* MoMn3AlAs4 in P21/m: r2SCAN+rVV10 formation energy -0.35 eV atom⁻¹
* Fe2TiO5 in C2: r2SCAN+U formation energy -2.27 eV atom⁻¹ [measured: Fe2TiO5 (pseudobrookite, Cmcm): formation enthalpy -1753.5 kJ/mol (298 K)]
* Ba2CrRuO6 in Fm-3m: r²SCAN formation energy -2.38 eV atom⁻¹
* Cs2KLi2I5 in Pnma: r²SCAN formation energy -1.59 eV atom⁻¹
* Mo2MnGa in Fm-3m: GGA-PBEsol formation energy 0.16 eV atom⁻¹
* Ge5C2F2 in P21/m: r2SCAN+rVV10 formation energy -0.65 eV atom⁻¹
* Al2WTe4 in P21/m, no spin: r2SCAN+rVV10 formation energy -0.34 eV atom⁻¹
* Ru2AgP3 in Pnma: r2SCAN+rVV10 formation energy -0.31 eV atom⁻¹
* NiBBi in Pnma: r2SCAN+rVV10 formation energy 0.16 eV atom⁻¹
* MgGa2GeO6 in P2/c: r²SCAN formation energy -2.22 eV atom⁻¹
* Ba2HfNbTe6 in P3: r²SCAN formation energy -1.26 eV atom⁻¹
* CoNi2P in C2: r2SCAN+rVV10 formation energy -0.38 eV atom⁻¹
* Sr2LaO3 in P-3m1: r²SCAN formation energy -2.97 eV atom⁻¹
* CaPbO3 in R3c: r2SCAN+rVV10 formation energy -2.00 eV atom⁻¹
* Bi6IrO12 in R3: r²SCAN formation energy -0.92 eV atom⁻¹
* Ag10W3O14 in P2: r²SCAN formation energy -1.09 eV atom⁻¹